Calculated properties

ωB97M-V//ωB97X-D3(BJ) gives gaseous Mo(CO)5(py) (name: pentacarbonyl(pyridine)molybdenum) a proportion of Mo 4d character in the vertically ionised molecular orbital of 65 %, a proportion of O 2p character in the vertically ionised molecular orbital of 17 %, a proportion of C 2p character in the vertically ionised molecular orbital of 15 % and an RMS radius of the orbital vacated by vertical ionization of 1.9 Å.